First-principles data

According to ωB97M-V/SMD//B3LYP-D4, the cleavage of the Ge–Ge bond in the Ge cluster model Ge(GeH3)F2-GeH3 by aqueous OH⁻ (plus 3 explicit H2O, etchant conc. 1 M, proceeding associatively) (remark: this method missed its lab check; ωB97M-V's barriers for Ge and SiGe are far above those from measured etch rates) has a gas-phase electronic energy component of the Gibbs free energy of activation at 25 °C of 125.0 kJ/mol, a continuum solvation term of the activation Gibbs energy ΔG‡ at 25 °C of 7.4 kJ/mol, a ΔZPE‡ at 25 °C of -20.6 kJ/mol, a ΔH_therm contribution to ΔG‡(25 °C) of 0.6 kJ/mol and a -TΔS term in the Gibbs free energy barrier at 25 °C of -6.4 kJ/mol.
According to ωB97M-V//ωB97X-D3(BJ), gaseous GaBr2 (name: gallium dibromide) has a proportion of Br 4p character in the extra electron's orbital in the optimised anion structure of 47 %, a proportion of Ga 4s character in the extra electron's orbital in the optimised anion structure of 36 %, a proportion of Ga 4p character in the extra electron's orbital in the optimised anion structure of 13 % and a r_rms (added-electron orbital, anion at its optimized geometry) of 2.3 angstrom.
At the r2SCAN+rVV10 level, the reaction O-Ru(EtCp)* + H2O + H2O → O-Ru(OH)* + EtCpH + H2O (co-reactant's ligand exchange; following O-H* + Ru(EtCp)(dmpd) → O-Ru(EtCp)* + Hdmpd; the grafted Ru is bonded to one O and one OH of the surface; dmpd = 2,4-dimethylpentadienyl) on α-cristobalite SiO2(101) with 4.9 single silanols per nm² (1.63 nm² cell) shows a TS bond length r(Ru–C), longest of 5 bonds broken in the reaction of 2.15 angstrom and a lower bound on the size of the imaginary frequency along the reaction coordinate at the TS of 868 cm^-1.
According to PBE0-D3(BJ)//ωB97X-D3(BJ), gaseous PtH (name: platinum monohydride) (remark: not checked against measurements; includes a large, rough spin-orbit shift; the ion may have a lower form) has an ionization energy (adiabatic) of 9.44 eV.
At the ωB97M(2)//PBE0-D3(BJ) level, the gas-phase reaction TiCl4 + H2O → TiCl3(OH) + HCl (remark: not checked against measurements; the barrier from the reactants' complex may be much higher) shows a HTS − ΣH(separated reactants) at 298 K, one step of 46.2 kJ/mol.
According to rev-vdW-DF2, the band of the twist of NH2 bonded to Hf and Si (one mode per cell) at the reacting site after the step N-H* + HfCl4 → N-HfCl3* + HCl on (2×1)-reconstructed Si(100) surface with each dimer capped by one NH2 and one H and all NH2 on the same side of the row (1.2 nm² supercell) (remark: the product may have lower forms) has a harmonic frequency ω of 960 cm^-1.
According to r2SCAN+rVV10, an O atom (in ClMoO2; bonded to Mo) of the adsorbed product of the step O-H* + MoO2Cl2 → O-MoO2Cl* + HCl on hydroxylated (001) face of monoclinic-phase ZrO2 bearing 7.5 bridging OH groups per square nanometer (θ = 0.93 nm⁻²) (remark: the product may have lower forms) has a bond length d(O-Mo) of 1.69 angstrom and a height h above the top non-H atom of the adsorbate-free slab of 2.4 angstrom.
At the HSE06 on r2SCAN+rVV10 geometries level, rutile-structured TiO2 with Ti-site Hf substitution (1 in 8 f.u.) ((110) epitaxial film at a biaxial misfit strain of -2%, C2/m phase) (remark: not checked against measurements; for one orientation of the dopants) shows a calculated energy gap of 3.55 eV.
According to r2SCAN + Landauer transport, interstitial C at the Σ3 (112)[1-10] symmetric tilt grain boundary in L12 Al3Sc (areal solute density 0.61 atoms/nm²) (remark: this method missed its lab check on pure metals' clean boundaries; may not be converged) has a ΔRA relative to the clean boundary of 0.090 fΩ m², a resistance–area product (RA) of 1.87 fΩ m², an average electron reflection coefficient of 51.3 % and a Landauer–Büttiker conductance per unit area of 0.2742 ×10¹⁵ S/m².
According to hybrid DFT (HSE06), boron at the silicon position in sinoite (disilicon dinitride oxide) (chemical potentials referenced to the elemental phases) (remark: a lower state may be missing; not checked against measurements) has a formation energy with the Fermi level at midgap of 1.45 eV, a q minimizing the formation energy E_f(q) at EF = Eg/2 above the VBM of -1 e, a formation energy (charge +1, Fermi level at VBM) of 3.48 eV, a formation energy (charge 0, Fermi level at VBM) of 3.69 eV and a formation energy (charge -1, Fermi level at VBM) of 4.75 eV.
At the DFT (r2SCAN) level, the N vacancy in TiN(001)/a-SiO2/TiN(001) with Δn_O = +1.7 nm⁻² (at a depth of 4.2 Å into the electrode from interface 1, bonded to 6 Ti, 8.6×10¹³ cm⁻²) (remark: one site in one model; not checked against measurements) shows an E_f at the electrode's EF (N2 molecule reference) of 3.16 eV.
At the rev-vdW-DF2//r2SCAN+rVV10 level, H2 adsorbed on amorphous Si3N4 substrate (NH2 density 4.3/nm², NH density 4.3/nm²) after HCl-eliminating chemisorption of the WCl5 precursor on N-H* to give N-WCl4* (1.16 nm² surface unit cell) (remark: not checked against measurements; one patch of a glass that a learned potential made; the slab has a lower form) shows a molecular adsorption energy (negative if bound) of -0.04 eV.
At the HSE06-D3(BJ)//r2SCAN+rVV10 level, the reaction Al(CH3)3(g) → Al(CH3)2* + CH3* (dissociative adsorption) at two atoms of one trimer (bare As and bare As) on bare GaAs(111)B-(2×2) (surface cell area 1.66 nm²) (remark: not checked against measurements) shows a reactant adsorption energy (negative if bound) of -0.80 eV and an energy of reaction, from isolated reactants to product of -1.21 eV.
According to transition-state theory on HSE06-D3(BJ)//r2SCAN+rVV10, the reaction C2H5* → H* + C2H4(g) (β-hydride elimination; the group's β H atom goes to a surface P atom that is bonded to its site) at two bonded surface atoms (In-C2H5 and bare P) on otherwise adsorbate-free InP(110) surface (surface cell area 1.47 nm²) (remark: not checked against measurements; the reference surface relaxed to a lower form) has a log10 of k in 1/s for the activated step at a temperature of 400 °C of 5.5, a log10 of k in 1/s for the activated step at a temperature of 550 °C of 6.8 and a log10 of k in 1/s for the activated step at a temperature of 700 °C of 7.8.
According to r2SCAN + T-matrix and Boltzmann transport, Ga on Al's site in zinc-blende AlP in F-43m (neutral, 1e20 defects/cm³) (remark: this method missed its lab check) has a phonon thermal conductivity at 200 K of 90.8 W/(m·K), a phonon thermal conductivity at 400 K of 48.1 W/(m·K) and a phonon thermal conductivity at 600 K of 32.9 W/(m·K).
According to scalar-relativistic r2SCAN, the strontium–lanthanum neutral-atom pair in isolation (pair energy minus the sum of the isolated-atom energies, lowest state found) (remark: not checked against measurements) has a pair potential V(r) at r = 0.8 Å of 615.6 eV, a pair potential V(r) at r = 0.9 Å of 396.1 eV and a pair potential V(r) at r = 1 Å of 265.5 eV.
According to DFT (r2SCAN), copper at the hafnium position in monoclinic hafnia (energetically preferred configuration in each charge state) (remark: the spin is unsure; not checked against measurements) has a ΔV_rel (q = -1, EF = EV) of -1.2 Å^3 and a ΔV_rel (q = -1, EF = EC) of -2.0 Å^3.
At the DFT (r2SCAN) level, the 11 O atoms (those within 4 Å of the defect) at interstitial H (charge -1; as H on metal; nearest metals Zn at 1.7 Å, In at 1.9 Å, Zn at 2.5 Å, Ga at 3.0 Å and In at 3.1 Å) in non-crystalline In–Ga–Zn oxide with [In]:[Ga]:[Zn] = 3:1:1 (remark: not checked against measurements; a learned potential made the glass; usually not the lowest form at this charge; without the cell's charged background, about 0.2 eV higher per unit of positive charge) shows a mean O 1s binding energy shift in the initial-state approximation, relative to the same atoms without the defect of -0.22 eV.
At the a mean-field microkinetic model on RPBE//rev-vdW-DF2 (worse than guessing on published processes) level, thermal (plasma-free) ALD of Ru on Ru(0001), Ru(CO)5 + CH3OH chemistry (doses: 10 Pa for 2 s then 100 Pa for 10 s, with 5 s purges) (remark: this model missed its lab check; the model has no sink for the precursor's carbon, so any that stays limits growth; unlimited, CVD-like growth from an endless supply of gas) shows a net Ru GPC at 400 °C of 130000 atoms/nm².
At the PBE0-D3(BJ)//ωB97X-D3(BJ) level, the gas-phase dissociation RhCp(py) → RhCp + pyridine (py: pyridine) (remark: not checked against measurements) shows a bond cleavage energy at 0 K of 2.04 eV.
At the DFT (PBEsol) level, interstitial carbon at the (310)[001] Σ5 symmetric tilt grain boundary of fluorite NiSi2 (one segregated atom for every 0.92 nm² of boundary) (remark: not checked against measurements; the fracture surfaces are metastable; the cut leaves faces that lie above the crystal's plain ones) shows a Rice-Wang embrittlement energy per solute atom, signed negative for embrittlers and positive for cohesion enhancers, solute not redistributed after cleavage of 0.26 eV.
According to r2SCAN-D4/SMD//B3LYP-D4, the Si(OH)3-NHSiF3 + H3PO4 reaction in water (Si–N bond breaking, silicon nitride cluster model) (3 additional explicit water molecules, 1 M etchant, associative pathway, not the lowest path found) (remark: this method missed its lab check; ωB97M-V's Si-N barriers are far below those from measured etch rates) has a ΔG‡(25 °C, largest rise from reactants or any earlier minimum) of 52.4 kJ/mol.
According to ωB97M-V/C-PCM//B3LYP-D4 with no outer waters and a literature proton hydration energy, the aqueous half-reaction [MoO2F(OH)(H2O)2] + e⁻ ⇌ [MoOF(OH)3]⁻ + H2O (remark: the same calculation in ωB97M-V/SMD missed its lab check) has a standard-state reduction potential referenced to SHE of 0.24 V.
According to transition-state theory on rev-vdW-DF2//r2SCAN+rVV10 (no better than guessing on published processes), the initial uptake of HfCl4 after the inhibitor acetic acid (100 Pa; a full layer wherever it stays) on pristine Cu(111) against a β-Si3N4(0001) surface carrying 6.0 OH and 6.0 NH groups per nm² (precursor partial pressure 10 Pa) (remark: this method missed its lab check on sticking probabilities; first steps on ideal surfaces, not a film's selectivity; the slab has a lower form; this approach missed its lab check on selectivity; uptake on Cu(111) is rough; uptake on hydroxylated Si3N4 may be too low) has a log10(rate on Cu(111) / rate on hydroxylated Si3N4) at 250 °C of 7.2.